r2SCAN+D4 run on HgBrCl in Pnma finished: lattice energy UL = 79.1 kJ mol⁻¹
r2SCAN+D4 run on C8N4S8 in P-1 finished: lattice energy UL = 150.5 kJ mol⁻¹